Computed values

compound & case & method & remark & surface stress along the cell's 5.12 Å edge (positive if tensile) [N/m] & surface stress perpendicular to the cell's 5.12 Å edge (positive if tensile) [N/m] & magnitude of the shear surface stress along the cell's 5.12 Å edge [N/m] \\
\hline
a free-standing (100) film of 6 cation layers cut from brookite (Pbca) TiO2 & indexed on a 9.2 × 5.4 × 5.1 Å cell, with 1 NH3 taken up on each face per 28 Å² cell & r2SCAN+rVV10 & not checked against measurements & -3.51 & -1.72 & 0.00 \\
free-standing α-Al$_{2}$O$_{3}$(11$\bar{2}$0) slab (corundum, R$\bar{3}$c) with 3 cation layers & bare slab, Miller indices for a 4.8 × 4.8 × 13.0 Å cell & r2SCAN+rVV10 & not checked against measurements; it may have no barrier to the lower form; only metastable & 0.32 & 3.23 & 1.47 \\